First-principles data

Compound	Symmetry	Functional	Result
InTe2	P63/mmc, no. 194	rVV10	calculated density 6.338 g cm⁻³; mean nearest-neighbour distance 3.076 Å; a 4.232 Å; unit cell dimension c 12.50 Å; min. NN distance for In 3.076 Å
Ta5Fe4Cu	P4/mmm, no. 123	DFT-PBEsol	calculated density 14.10 g cm⁻³; mean nearest-neighbour distance 2.624 Å; a 3.040 Å; unit cell dimension c 15.18 Å; mean radius of the first coordination shell around the tantalum site 2.730 Å
PtAgF4	C2/m, no. 12	DFT-PBEsol	calculated density 6.936 g cm⁻³
NbOBr3	Aem2	r2SCAN+D3(BJ)	calculated density 3.587 g cm⁻³; mean nearest-neighbour distance 2.183 Å; a 8.264 Å; cell parameter along the b axis 13.95 Å; unit cell dimension c 5.601 Å; mean radius of the first coordination shell around the niobium site 1.774 Å
ordered In2.5Al0.5N2Sb	Pmm2, no. 25	DFT (r2SCAN)	calculated density 6.367 g cm⁻³; mean nearest-neighbour distance 2.226 Å; a 3.400 Å; cell parameter along the b axis 12.31 Å; unit cell dimension c 5.610 Å; average N-site bond length (4 nearest neighbors) 2.176 Å
BaMgZn5P2	P4/mmm, no. 123	DFT-PBEsol	calculated density 5.545 g cm⁻³; mean nearest-neighbour distance 2.619 Å; a 3.892 Å; unit cell dimension c 10.88 Å; mean radius of the first coordination shell around the zinc site 2.765 Å
Pd3SnSSe4	P3m1, no. 156	r2SCAN+rVV10	calculated density 7.339 g cm⁻³; mean nearest-neighbour distance 2.523 Å; a 3.760 Å; unit cell dimension c 14.53 Å; average Sn-site bond length (3 nearest neighbors) 2.679 Å
Zr3AlP	Cmcm, no. 63	DFT-PBEsol	calculated density 5.506 g cm⁻³; mean nearest-neighbour distance 2.573 Å; a 3.658 Å; cell parameter along the b axis 11.38 Å; unit cell dimension c 9.609 Å; average Al-site bond length (8 nearest neighbors) 2.948 Å
Fe7Ni2	P-31m	DFT (r2SCAN)	calculated density 7.971 g cm⁻³; mean nearest-neighbour distance 2.491 Å; a 4.506 Å; unit cell dimension c 6.023 Å; average Fe-site bond length (12 nearest neighbors) 2.557 Å
C6H12N2Te4Sn	C2/c, no. 15	rVV10	calculated density 3.305 g cm⁻³; mean nearest-neighbour distance 1.377 Å; a 10.30 Å; cell parameter along the b axis 11.40 Å; unit cell dimension c 13.37 Å; lattice angle β of the conventional cell 108.5 deg
TiMoS2Te2	P-6m2	r2SCAN+rVV10	calculated density 5.749 g cm⁻³; mean nearest-neighbour distance 2.591 Å; a 3.439 Å; unit cell dimension c 13.06 Å; average Ti-site bond length (6 nearest neighbors) 2.473 Å
Ti2W2CoAl7	Imm2, no. 44	DFT (r2SCAN)	calculated density 6.695 g cm⁻³; mean nearest-neighbour distance 2.672 Å; a 3.865 Å; cell parameter along the b axis 3.937 Å; unit cell dimension c 23.18 Å; average W-site bond length (12 nearest neighbors) 2.776 Å